First-principles data

When cubic Fr<sub>2</sub>LiYbCl<sub>6</sub> (space group Fm-3m) is calculated with r2SCAN+rVV10, the mean electron mass is 11.00 electron masses. We ran r2SCAN + SOC on monoclinic Ca<sub>2</sub>Ti<sub>6</sub>O<sub>11</sub>N<sub>2</sub> (space group Cm) and found that its valence spin splitting is 8 meV and its conduction spin splitting is 0.00 meV.